{"compound": "GaAs (111)B (clean, 2x2 reconstruction)", "system": "reaction P2(g) → P2* (adsorption of a growth species), in-plane supercell area 1.66 nm²", "method": "rev-vdW-DF2//r²SCAN+rVV10", "remark": "not checked against measurements; a bond of the slab itself opens", "energy change on adsorption ΔE [eV]": -0.77}
{"compound": "Br-terminated Si(100)-(2×1) (one Br per dimer atom)", "system": "recoil ejection of Si from the surface, kick along the outward normal to Si, 4 Si-Si bonds to the surface, 3.31 Å below the highest atom, 1.18 nm² cell at 0 K", "method": "DFT (r2SCAN)", "mean length of its Si-Si bonds to the surface before the kick [Å]": 2.35}
{"compound": "ZrF* decomposition into Zr* and F* on the Al-terminated (110) surface of D0₂₃-structured ZrAl3", "method": "r²SCAN+rVV10//rev-vdW-DF2", "remark": "this method puts whole depositions too far uphill", "reaction energy for separately adsorbed reactants and products [eV]": 0.66}
{"compound": "In-Ga-Zn oxide (amorphous, 3:2:1 metal atomic ratio)", "system": "In atom (bonded to 6 O; 3.78 Å from the defect) at an O vacancy with one H 2.3 Å away (charge -1; as H on metal; the missing O was bonded to 2 In and 2 Ga; the metals nearest to the vacant site are In at 1.8 Å, Ga at 2.2 Å, In at 2.4 Å, Ga at 2.4 Å and In at 2.8 Å)", "method": "DFT (r2SCAN)", "remark": "such values missed their lab check, which had only other elements; a learned potential made the glass; metals trap two of the electrons, and in HSE06 such forms are almost never as stable as charge +1", "C_Q(¹¹⁵In) [MHz]": 264, "electric field gradient asymmetry parameter": 0.23}
{"compound": "4H-carborundum", "system": "Si–Si complex (SiC–SiC), 4H polytype, charge +1, spin 1/2, on the hexagonal site of C and the hexagonal site of C, about Cs symmetry, nucleus: Si with 4 Si at 2.17 to 2.22 Å, part of the defect and with the most spin, mean of 2 alike", "method": "PBEsol on HSE06 geometries", "remark": "the isotropic part lacks core polarization", "²⁹Si isotropic hf coupling (A_xx + A_yy + A_zz)/3 [MHz]": -29.2, "anisotropic ²⁹Si hyperfine constant b (A∥ = a + 2b) [MHz]": -25.1}
{"compound": "amorphous In-Ga oxide (In:Ga = 2:1)", "system": "O atom (bonded to 2 In and 1 Ga; to 3 In and 1 Ga without the defect; 3.94 Å from the defect) at interstitial H (charge -1; as a hydroxyl; nearest metals Ga at 2.5 Å, In at 2.7 Å, In at 2.8 Å, In at 3.0 Å and In at 3.1 Å)", "method": "DFT (r2SCAN)", "remark": "not checked against measurements; a learned potential made the glass; it may ionize in a larger cell; metals trap two of the electrons, and in HSE06 such forms are almost never as stable as charge +1; includes a lasting rearrangement of the glass; without the cell's charged background, about 0.2 eV higher per unit of positive charge; with the core hole its sign may differ", "initial-state O 1s core-level shift (CLS) from the mean O binding energy in the defect-free film [eV]": -0.18, "change in the atom's initial-state O 1s binding energy on introducing the defect [eV]": -0.07}
{"compound": "reaction MoCp(CO)2(NO)* → Mo(cyclo[CCHCHCHCH])(CO)2(NO)* + H* on Mo(110) precovered with 6.8 O per nm²", "system": "slab cell with a surface area of 1.75 nm²", "method": "rev-vdW-DF2", "remark": "this method missed its lab check on clean surfaces' barriers; an adsorbed state may be short-lived; the barrier may be too high, as the path starts above the reactants' lowest state", "activation energy from the adsorbed reactant [eV]": 1.84}
{"compound": "AlN(10-10) with every top-layer Al capped by one NH2 group and every top-layer N capped by one H", "system": "recoil ejection of H from the surface, outward normal impulse on an outermost hydrogen atom bound to 1 surface nitrogen atom, recoil energy 5.518 eV, one trajectory in a 0.93 nm² simulation cell at 0 K", "method": "r²SCAN molecular dynamics", "H rise (t = 1.77 fs) [Å]": 0.53, "H rise (t = 4.25 fs) [Å]": 1.03, "H rise (t = 9.01 fs) [Å]": 1.56, "H rise (t = 15.47 fs) [Å]": 2.05, "H rise (t = 22.55 fs) [Å]": 2.52}
{"compound": "adsorbate-free m-HfO2(-111)", "system": "etch step *OH + *OH → *O + H2O(g) (H2O forming from OH and a neighbouring OH; once the site has reacted with 2 HF), 1.31 nm² slab cell", "method": "r²SCAN+rVV10", "remark": "not checked against measurements; a higher saddle may lie on the way; the initial surface may have a lower form; the reference surface relaxed to a lower form; the saddle covers only a later part of the step", "activation energy [eV]": 1.75}
{"compound": "gaseous V(OH)(OEt)3⁺", "system": "singlet, cation of: triethoxo(hydroxo)vanadium", "method": "ωB97X-D3(BJ)", "Hirshfeld charge of the vanadium atom [e]": 0.71, "OH group charge (Hirshfeld) [e]": -0.03, "Hirshfeld charge per OEt group [e]": 0.11}
{"compound": "Si–H bond of SiH2(GeH3)–H, a SiGe cluster model, cleaved by F⁻ with NH4⁺ in water", "system": "associative reaction path, 1 M etchant as a preformed complex, 3 added explicit waters", "method": "ωB97M-V/SMD//B3LYP-D4", "remark": "this method missed its lab check", "ΔG(separated reactants → reactant complex) at 25 °C [kJ/mol]": 33.5, "G_rel of the 1st TS (forming Si–F bond, 25 °C, zero at separated reactants) [kJ/mol]": 66.1, "ΔG(INT) vs. separated reactants (adduct, 25 °C) [kJ/mol]": 45.8, "Gibbs free energy of TS2 (Si–H bond cleavage with H transfer) relative to the separated reactants at 25 °C [kJ/mol]": 95.0, "Gibbs free energy of the product complex relative to the separated reactants at 25 °C [kJ/mol]": -22.5}
{"compound": "pristine β-Si3N4(0001)", "system": "O atom (in C12H9Co2O6; bonded to C; one of 3 alike) of reacted dicobalt hexacarbonyl tert-butylacetylene (split into C12H9Co2O6 (on N and Si) and H (on N)), adsorbate coverage of 0.67 per nm²", "method": "r²SCAN on r²SCAN+rVV10 geometries", "remark": "the surface is metastable, as it has a lower form; other products may be lower; less sure, as electrons probably drifted into a level that the hole pulls down", "atoms-in-molecules (AIM) charge on O with the core vacancy present and its charge counted [e]": -0.69, "ΔN_Bader of the adsorbate (core-hole state minus ground state, overestimates charge transfer)": 0.25}
{"compound": "ScAl", "space_group": "Pm-3m", "system": "Mn on Sc's site, rich limits set by the pure elements or spontaneous vacancies, ignoring other compounds", "method": "PBEsol on r²SCAN geometries", "remark": "not checked against measurements", "defect formation energy of dissolved Mn, Sc-rich chemical potentials, bulk Mn reference [eV]": 1.24, "defect formation energy of dissolved Mn, Al-rich chemical potentials, bulk Mn reference [eV]": 0.31}
{"compound": "bixbyite diindium trioxide", "space_group": "Ia-3", "system": "F–vacancy complex (FO–VIn), 6-fold O-coordinated In site, mean distance 2.19 Å, total magnetic moment 2 μB for q = +2 and 1 μB for q = +1", "method": "hybrid DFT (HSE06)", "remark": "the same atoms are lower as another defect", "offset ΔQ of the potential energy curve minima for charge states +2 and +1 [amu^½ Å]": 2.93, "maximum atomic displacement between charge states +2 and +1 [Å]": 0.17}
{"compound": "cubic ordered Ga0.875Al0.125As", "space_group": "F-43m", "system": "Li-on-Al substitution (LiAl), alloy with an ordered atomic arrangement", "method": "DFT (r2SCAN)", "nearest-neighbour distance d_NN of Li (neighbour: As), charge -2 [Å]": 2.40, "Δr(Li) from the lattice site, q = -2 [Å]": 0.06}
{"compound": "amorphous ternary oxide containing indium and zinc in a mole ratio of 2 to 1", "system": "In atom (bonded to 5 O; to 6 O without the defect; 2.41 Å from the defect) at an O vacancy (charge +2; the missing O was bonded to 4 In; nearest metals In at 2.3 Å, In at 2.4 Å, In at 2.5 Å, In at 2.8 Å and Zn at 3.4 Å)", "method": "LAK on r²SCAN geometries", "remark": "such values missed their lab check, which had only other elements; a learned potential made the glass; the sign means little, as η is near 1", "C_Q(¹¹⁵In) [MHz]": 180}
{"compound": "a-InGaZnO4 model prepared by cooling at 3 K/ps", "system": "Zn atom (bonded to 4 O; to 5 O without the defect; 2.51 Å from the defect) at interstitial H (charge -1; as a hydroxyl; nearest metals Zn at 2.5 Å, In at 2.5 Å, Zn at 2.5 Å, In at 2.6 Å and Zn at 2.6 Å)", "method": "LAK on r²SCAN geometries", "remark": "such values missed their lab check; a learned potential made the glass; it may ionize in a larger cell; metals trap two of the electrons, and in HSE06 such forms are almost never as stable as charge +1; includes a lasting rearrangement of the glass", "⁶⁷Zn C_Q [MHz]": -30.4}
{"compound": "(111) face of β-PbF2", "system": "reaction Pb* + 2 F* + 2 CH3OH(g) → Pb vacancy + Pb(OCH3)2(g) + 2 HF(g) at a top Pb atom (originally bonded to 7 F), 1.35 nm² slab cell", "method": "RPBE//r²SCAN+rVV10", "remark": "r2SCAN+rVV10 missed its lab check on which materials etch; may include a rearrangement of the surface; the vacancy's form may be peculiar to r2SCAN+rVV10", "overall reaction energy per atom removed [eV]": 4.04}
{"compound": "ZrN", "space_group": "Fm-3m", "system": "interstitial Ge", "method": "RPBE on r²SCAN geometries", "remark": "not checked against measurements; it pushes an atom of N off its site", "heat of solution of Ge from bulk germanium [eV]": 7.87}
{"compound": "α-cristobalite SiO2(101) with 4.9 single silanols per nm²", "system": "band of the umbrella of CH3 bonded to Si (3 modes per cell) at the reacting site before the step O-SiMe3* + SiCl4 → O-SiCl3* + SiMe3Cl (earlier: SiMe3(NMe2) binds at O-H and loses NMe2 as HNMe2), 1.6 nm² cell", "method": "r²SCAN+rVV10", "remark": "such values missed their lab check in r2SCAN+rVV10", "intensity-weighted band centre (harmonic) [cm^-1]": 1272, "harmonic frequency with H replaced by D [cm^-1]": 1013}
{"compound": "surface reaction Rh(MeNC(Me)NMe)(CO)2(a) → Rh(CH3NC(CH3)NCH2)(CO)2(a) + H(a) on Rh(111) with a preadsorbed B density of 23.5 nm⁻²", "system": "1.57 nm² cell, Me-amd: N,N'-dimethylacetamidinate", "method": "rev-vdW-DF2", "remark": "this method puts whole depositions too far uphill; the surface itself rearranges; an adsorbed state may be short-lived; the layer rearranges into a lower form than its reference; the layer has a lower arrangement that the search missed; the search may have missed a lower arrangement of the layer", "reaction energy for separately adsorbed reactants and products [eV]": -1.12}
{"compound": "Na/Ga co-substituted wurtzite ZnO with cation-site fractions of 8.33% Na and 8.33% Ga", "system": "zero stress, single Zn40Na4Ga4O48 SQS, lowest-energy unconstrained switching path found, 48 f.u. reversed", "method": "DFT-PBEsol", "remark": "not checked against measurements", "ferroelectric switching energy barrier [meV per formula unit]": 47.9}
{"compound": "rhombohedral elemental bismuth (Bi)", "space_group": "R-3m", "system": "cleavage on the (11-20) plane, A7 phase, cleavage across the 2.27 Å interlayer gap", "method": "DFT (r2SCAN)", "normal traction T_n at rigid opening δ = 0.15 Å [GPa]": 3.43, "normal traction T_n at rigid opening δ = 0.3 Å [GPa]": 5.72, "normal traction T_n at rigid opening δ = 0.45 Å [GPa]": 7.11, "normal traction T_n at rigid opening δ = 0.6 Å [GPa]": 7.78, "normal traction T_n at rigid opening δ = 0.72 Å [GPa]": 7.92, "normal traction T_n at rigid opening δ = 0.8 Å [GPa]": 7.88}
{"compound": "N substituting for O near the a-HfO2/a-InGa3Zn2O8 interface", "system": "1.9 Å deep in the a-HfO2 layer measured from interface 1, bonded to 3 Hf and 1 Zn", "method": "hybrid DFT (HSE06)", "remark": "one site in one model", "spin-only total magnetic moment of the supercell, charge state +1 [μB]": 0.00, "shortest bond distance from the N atom, to a neighbouring O, charge state +1 [Å]": 1.492, "IAO partial charge on N (charge state +1) [e]": -0.71}
{"compound": "In-Ga-Zn oxide (amorphous, 2:3:1 metal atomic ratio)", "system": "Zn atom (bonded to 4 O; 2.79 Å from the defect) at an O vacancy (charge +2; the missing O was bonded to 1 In and 2 Ga; nearest metals Ga at 2.3 Å, Ga at 2.4 Å, In at 2.6 Å, Zn at 2.8 Å and Ga at 3.1 Å)", "method": "DFT (r2SCAN)", "remark": "not checked against measurements; a learned potential made the glass; includes a lasting rearrangement of the glass; without the cell's charged background, about 0.2 eV higher per unit of positive charge; with the core hole its sign may differ", "initial-state Zn 1s core-level shift (CLS) from the mean Zn binding energy in the defect-free film [eV]": -0.10, "change in the atom's initial-state Zn 1s binding energy on introducing the defect [eV]": -0.12}
{"compound": "amorphous ternary oxide containing indium and zinc in a mole ratio of 1 to 1", "system": "O atom (bonded to 3 In and 1 Zn at 2.07 to 2.20 Å), pristine structure from quench run 5", "method": "LAK on r²SCAN geometries", "remark": "such values missed their lab check; a learned potential made the glass", "electric quadrupole coupling constant C_Q of the O-17 nucleus [MHz]": -2.22}
{"compound": "germanium-silicon bond oxidation by an aqueous etchant of H2O2 plus HF in the GeH(SiH3)2-SiH3 cluster used to model SiGe", "system": "3 extra explicit water molecules, etchant 1 M with components pre-complexed, non-lowest alternative, concerted one-step oxidation", "method": "ωB97M-V/C-PCM//B3LYP-D4", "remark": "this method missed its lab check; ωB97M-V's barriers for Ge and SiGe are far above those from measured etch rates", "Gibbs energy of activation at 25 °C taken as the largest increase from the reactants or any preceding minimum [kJ/mol]": 142.9}
{"compound": "amorphous ternary oxide containing gallium and zinc in a mole ratio of 1 to 5", "system": "Zn atom (bonded to 4 O at 1.93 to 2.01 Å), pristine structure from quench run 6", "method": "LAK on r²SCAN geometries", "remark": "such values missed their lab check; a learned potential made the glass", "⁶⁷Zn C_Q [MHz]": -13.2}
{"compound": "anatase TiO2", "space_group": "I41/amd", "system": "Cr on Ti's site, net spin 1 μB at charge +3 and 2 μB at charge +2", "method": "DD-r²SCAN + one-dimensional multiphonon theory with HSE06 coupling", "remark": "the same atoms are lower as another defect; the spin is unsure; the carrier changes its orbital on the way; from an extrapolated curve; other routes probably dominate; such values missed their lab check badly, and real capture can be far faster", "direct nonradiative multiphonon electron capture cross section at T = 300 K, initial charge state +3 [cm²]": 5.6e-24}
{"compound": "MoCl4–O bond-breaking step MoOCl4* → MoCl4* + O* on Si-terminated Mo3Si(110) with 3.0 N(CH3)2 nm⁻² preadsorbed", "system": "slab cell with a surface area of 1.35 nm²", "method": "rev-vdW-DF2", "remark": "the barrier may be too high, as the path starts above the reactants' lowest state; the saddle has no imaginary mode on a rigid slab; the layer rearranges into a higher form than its reference, and a lower one may exist", "Mo-O bond length in the transition state (breaking bond) [Å]": 3.15, "net Bader charge of the adsorbate at the transition state [e]": -2.28, "ZPVE correction to the forward barrier height [eV]": -0.02}
{"compound": "the reaction IrCl3* + Zn* → IrCl2* + ZnCl* on Ir(111) precovered with 15.5 Zn per nm²", "system": "1.03 nm² cell", "method": "RPBE//rev-vdW-DF2", "remark": "it may split as it lands; the path may rise further; the barrier may be too low, as DFT didn't follow the whole path; only an estimate, as no saddle converged; the top lies below the separated reactants or products", "activation energy relative to the separately adsorbed reactants [eV]": -0.73}
{"compound": "amorphous phase of Al3O3N", "system": "one Ne atom, at one cell's bottleneck, in a ring of 5 Al, 1 N and 4 O atoms, centred 1.61 Å from the nearest atom of the undisturbed glass, closest contact Ne to O 2.12 Å", "method": "PBE0-D3(BJ) on r²SCAN+rVV10 geometries", "remark": "not checked against measurements; a learned potential made the glass", "permeation barrier (highest point on the lowest-barrier path through the glass, relative to the free gas) [eV]": 3.09, "diffusion activation energy E_D (maximum along the most favourable pathway through the glass, measured from the most stable site) [eV]": 2.84}